Computed values

crystal; symmetry; system; functional; remark; result
4H-carborundum; P63mc; defect pair of a gallium atom occupying a silicon lattice site and interstitial carbon, ground-state structure at each charge state q; DFT-r2SCAN; not checked against measurements; "minimum eigenvalue of the elastic dipole tensor P(q = +1), electron chemical potential at the VBM (positive for a defect that expands the host) 15.9 eV; second-largest principal value of the elastic dipole tensor Pij at q = +1 with the Fermi level at the valence band edge (positive sign for expansion) 19.1 eV; highest principal component of the elastic dipole tensor, P_max (charge state +1, Fermi level at the valence band maximum, positive for expansion of the host) 28.6 eV"
quartz (silicon(IV) oxide); P3221; defect pair of a carbon atom occupying an oxygen lattice site and a zirconium atom occupying a silicon lattice site, ground-state structure at each charge state q; DD-r2SCAN; "depends on the cell's size; not checked against measurements"; "minimum eigenvalue of the elastic dipole tensor P(q = +2), electron chemical potential at the VBM (positive for a defect that expands the host) -18.4 eV; second-largest principal value of the elastic dipole tensor Pij at q = +2 with the Fermi level at the valence band edge (positive sign for expansion) 3.0 eV; highest principal component of the elastic dipole tensor, P_max (charge state +2, Fermi level at the valence band maximum, positive for expansion of the host) 17.8 eV"
HfO2; Pca21; La on Hf's site next to Y on Hf's site, in its lowest form at each charge; DFT-HSE06; "the pair may not be bound; not checked against measurements"; "minimum eigenvalue of the elastic dipole tensor P(q = -2), electron chemical potential at the VBM (positive for a defect that expands the host) 23.8 eV; second-largest principal value of the elastic dipole tensor Pij at q = -2 with the Fermi level at the valence band edge (positive sign for expansion) 29.5 eV; highest principal component of the elastic dipole tensor, P_max (charge state -2, Fermi level at the valence band maximum, positive for expansion of the host) 40.3 eV"
monoclinic gallium sesquioxide; -; defect pair of a carbon atom occupying an oxygen lattice site and a tin atom occupying a gallium lattice site, ground-state structure at each charge state q; DFT-r2SCAN; not checked against measurements; "minimum eigenvalue of the elastic dipole tensor P(q = -1), electron chemical potential at the VBM (positive for a defect that expands the host) 16.6 eV; second-largest principal value of the elastic dipole tensor Pij at q = -1 with the Fermi level at the valence band edge (positive sign for expansion) 19.1 eV; highest principal component of the elastic dipole tensor, P_max (charge state -1, Fermi level at the valence band maximum, positive for expansion of the host) 20.0 eV"
cubic scandium sesquioxide; Ia-3; defect pair of an yttrium atom occupying a scandium lattice site and a missing scandium atom, in the energetically most favorable arrangement on its migration route; DFT-r2SCAN; "a rival form or path lies close; not checked against measurements"; "minimum eigenvalue of the elastic dipole tensor P(q = -3), electron chemical potential at the VBM (positive for a defect that expands the host) 14.1 eV; second-largest principal value of the elastic dipole tensor Pij at q = -3 with the Fermi level at the valence band edge (positive sign for expansion) 19.1 eV; highest principal component of the elastic dipole tensor, P_max (charge state -3, Fermi level at the valence band maximum, positive for expansion of the host) 24.5 eV"
wurtzite AlN; P63mc; Ga on Al's site next to Si on Al's site, in its lowest form at each charge; DFT-r2SCAN; not checked against measurements; "minimum eigenvalue of the elastic dipole tensor P(q = -1), electron chemical potential at the VBM (positive for a defect that expands the host) 2.9 eV; second-largest principal value of the elastic dipole tensor Pij at q = -1 with the Fermi level at the valence band edge (positive sign for expansion) 7.9 eV; highest principal component of the elastic dipole tensor, P_max (charge state -1, Fermi level at the valence band maximum, positive for expansion of the host) 13.5 eV"
monoclinic zirconium(IV) oxide; -; defect pair of a gallium atom occupying a zirconium lattice site and a silicon atom occupying a zirconium lattice site, ground-state structure at each charge state q; DFT-HSE06; not checked against measurements; "minimum eigenvalue of the elastic dipole tensor P(q = -1), electron chemical potential at the VBM (positive for a defect that expands the host) -15.3 eV; second-largest principal value of the elastic dipole tensor Pij at q = -1 with the Fermi level at the valence band edge (positive sign for expansion) -4.3 eV; highest principal component of the elastic dipole tensor, P_max (charge state -1, Fermi level at the valence band maximum, positive for expansion of the host) 5.6 eV"
ordered Hf0.5Zr0.5O2; Pc; defect pair of a strontium atom occupying a hafnium lattice site and a tantalum atom occupying a hafnium lattice site, ordered alloy, ground-state structure in each charge state; DFT-r2SCAN; "the supercell may bias an open shell's anisotropy; not checked against measurements"; "minimum eigenvalue of the elastic dipole tensor P(q = -2), electron chemical potential at the VBM (positive for a defect that expands the host) 11.9 eV; second-largest principal value of the elastic dipole tensor Pij at q = -2 with the Fermi level at the valence band edge (positive sign for expansion) 19.2 eV; highest principal component of the elastic dipole tensor, P_max (charge state -2, Fermi level at the valence band maximum, positive for expansion of the host) 24.2 eV"
hexagonal lanthanum sesquioxide; P-3m1; bromine interstitial, in the energetically most favorable arrangement on its migration route; DFT-r2SCAN; not checked against measurements; "minimum eigenvalue of the elastic dipole tensor P(q = +1), electron chemical potential at the VBM (positive for a defect that expands the host) 22.5 eV; second-largest principal value of the elastic dipole tensor Pij at q = +1 with the Fermi level at the valence band edge (positive sign for expansion) 26.1 eV; highest principal component of the elastic dipole tensor, P_max (charge state +1, Fermi level at the valence band maximum, positive for expansion of the host) 31.3 eV"
wurtzite GaN; P63mc; As on N's site next to interstitial Li, in its lowest form at each charge; DD-r2SCAN; "the pair may not be bound; not checked against measurements"; "minimum eigenvalue of the elastic dipole tensor P(q = +2), electron chemical potential at the VBM (positive for a defect that expands the host) 25.9 eV; second-largest principal value of the elastic dipole tensor Pij at q = +2 with the Fermi level at the valence band edge (positive sign for expansion) 28.6 eV; highest principal component of the elastic dipole tensor, P_max (charge state +2, Fermi level at the valence band maximum, positive for expansion of the host) 31.4 eV"
α-aluminum(III) oxide; -; defect pair of a carbon atom occupying an aluminum lattice site and a zinc atom occupying an aluminum lattice site, ground-state structure at each charge state q; DFT-HSE06; "the supercell may bias an open shell's anisotropy; not checked against measurements"; "minimum eigenvalue of the elastic dipole tensor P(q = -1), electron chemical potential at the VBM (positive for a defect that expands the host) 6.0 eV; second-largest principal value of the elastic dipole tensor Pij at q = -1 with the Fermi level at the valence band edge (positive sign for expansion) 8.1 eV; highest principal component of the elastic dipole tensor, P_max (charge state -1, Fermi level at the valence band maximum, positive for expansion of the host) 10.6 eV"
HfSiO4; I41/amd; La on Hf's site next to Y on Hf's site, in its lowest form at each charge; DFT-HSE06; "the supercell may bias an open shell's anisotropy; not checked against measurements"; "minimum eigenvalue of the elastic dipole tensor P(q = -1), electron chemical potential at the VBM (positive for a defect that expands the host) 35.4 eV; second-largest principal value of the elastic dipole tensor Pij at q = -1 with the Fermi level at the valence band edge (positive sign for expansion) 38.3 eV; highest principal component of the elastic dipole tensor, P_max (charge state -1, Fermi level at the valence band maximum, positive for expansion of the host) 43.9 eV"
wurtzite beryllium monoxide; P63mc; nitrogen interstitial, in the energetically most favorable arrangement on its migration route; DFT-r2SCAN; not checked against measurements; "minimum eigenvalue of the elastic dipole tensor P(q = -1), electron chemical potential at the VBM (positive for a defect that expands the host) 15.4 eV; second-largest principal value of the elastic dipole tensor Pij at q = -1 with the Fermi level at the valence band edge (positive sign for expansion) 17.7 eV; highest principal component of the elastic dipole tensor, P_max (charge state -1, Fermi level at the valence band maximum, positive for expansion of the host) 29.7 eV"
magnesium monoxide; -; defect pair of a nitrogen atom occupying an oxygen lattice site and a scandium atom occupying a magnesium lattice site, ground-state structure at each charge state q; DFT-r2SCAN; not checked against measurements; "P_min (q = 0), lowest principal value of the elastic dipole tensor Pij (P > 0 for expansion) 7.0 eV; P2 (q = 0), elastic dipole tensor eigenvalue with P1 ≤ P2 ≤ P3 (positive for expansion) 7.0 eV; elastic dipole tensor, max. principal value (q = 0, > 0 for expansion) 7.5 eV"
gallium monoarsenide; -; defect pair of a copper atom occupying a gallium lattice site and antisite gallium on the arsenic sublattice, ground-state structure at each charge state q; DFT-HSE06; the spin is unsure; "P_min (q = 0), lowest principal value of the elastic dipole tensor Pij (P > 0 for expansion) -5.8 eV; P2 (q = 0), elastic dipole tensor eigenvalue with P1 ≤ P2 ≤ P3 (positive for expansion) 2.7 eV; elastic dipole tensor, max. principal value (q = 0, > 0 for expansion) 8.5 eV"
diamond-cubic Ge; Fd-3m; Pd on Ge's site, in its lowest form at each charge; DD-r2SCAN; the spin is unsure; "P_min (q = 0), lowest principal value of the elastic dipole tensor Pij (P > 0 for expansion) -4.7 eV; P2 (q = 0), elastic dipole tensor eigenvalue with P1 ≤ P2 ≤ P3 (positive for expansion) -4.7 eV; elastic dipole tensor, max. principal value (q = 0, > 0 for expansion) 7.5 eV"